DFT results

Within DD-PBE0, H_O in a-GaZnO (Ga:Zn = 2:1) (24 sampled sites that can trap electrons, Fermi level at the conduction band minimum) (remark: a learned potential made the glass; not checked against measurements) is found to have a share of sites whose stable charge is -1 of 83 % and a share of sites whose stable charge is +1 of 17 %.

Within DD-PBE0, one H substituting for O in amorphous Ga2O3 (24 sampled sites that can trap electrons, Fermi level at the conduction band minimum) (remark: a learned potential made the glass; not checked against measurements) is found to have a share of sites whose stable charge is -1 of 92 % and a share of sites whose stable charge is +1 of 8 %.